At the r²SCAN+U+rVV10 level, Fr2MnCl5 (space group I4mm) shows a m(Mn) of 3.72 μ_B. According to r²SCAN, CoRhPd4 (space group C2/m) has a m(Co) of 2.30 μ_B and a m(Rh) of 1.28 μ_B. According to r²SCAN, Zr3NbV8 (space group R3m) has a m(Nb) of -0.19 μ_B. According to r²SCAN+rVV10, K4Ac3PuS8 (space group R-3m) has a m(Pu) of 4.78 μ_B.